Simulation summary

crystal	symmetry	method	result
C<sub>15</sub>H<sub>12</sub>BrN<sub>3</sub>O	P-1	r2SCAN+rVV10	electrons per atom (filled shells, N 2p) 3.1; band centre from the valence band top (filled shells, N 2p) -4.34 eV; electrons per atom (filled shells, Br 4p) 5.0; band centre from the valence band top (filled shells, Br 4p) -2.67 eV
Br<sub>6</sub>Li<sub>2</sub>Pt	P-31m	r2SCAN+rVV10	electrons per atom (filled shells, Pt 5d) 8.3; band centre from the valence band top (filled shells, Pt 5d) -3.39 eV; electrons per atom (filled shells, Br 4p) 5.4; band centre from the valence band top (filled shells, Br 4p) -1.74 eV